Relaxed structures from a DFT study of gaseous Mo(NCMe)2; name: bis(acetonitrile)molybdenum

They can include metastable forms and fragments. An ion may have rearranged or come apart. Learned potentials proposed many of the starting structures.

The neutral form of Mo(NCMe)2 (4 C, 6 H, 1 Mo and 2 N atoms, triplet), relaxed in ωB97X-D3(BJ):
13
pbc="F F F"
Mo 0.978 0.243 1.645
C -2.225 -0.448 0.693
C -0.926 -0.36 1.415
N -0.42 -0.929 2.414
H -2.053 -0.938 -0.278
H -2.615 0.559 0.483
H -2.966 -1.027 1.264
C 1.538 0.612 -1.699
C 1.671 0.375 -0.237
N 2.57 -0.08 0.515
H 2.506 0.521 -2.213
H 0.839 -0.132 -2.112
H 1.103 1.604 -1.889

The cation of Mo(NCMe)2 (4 C, 6 H, 1 Mo and 2 N atoms, charge +1, sextet), relaxed in ωB97X-D3(BJ):
13
pbc="F F F"
Mo 0.001 -0.002 -0.001
C -3.456 -2.626 1.945
C -2.397 -1.823 1.348
N -1.563 -1.189 0.878
H -3.02 -3.313 2.685
H -3.962 -3.206 1.159
H -4.182 -1.965 2.439
C 3.456 2.627 -1.944
C 2.397 1.822 -1.348
N 1.563 1.187 -0.879
H 4.424 2.337 -1.51
H 3.475 2.459 -3.03
H 3.265 3.691 -1.739

The anion of Mo(NCMe)2 (4 C, 6 H, 1 Mo and 2 N atoms, charge -1, quartet), relaxed in ωB97X-D3(BJ):
13
pbc="F F F"
Mo 0.364 -0.089 0.518
C -2.958 -0.661 1.567
C -1.481 -0.67 1.277
N -0.611 -1.505 1.648
H -3.527 -0.714 0.623
H -3.244 0.286 2.055
H -3.256 -1.506 2.214
C 2.592 0.749 -2.089
C 1.802 0.593 -0.818
N 1.959 1.187 0.284
H 3.031 -0.22 -2.384
H 1.926 1.057 -2.913
H 3.403 1.494 -1.982
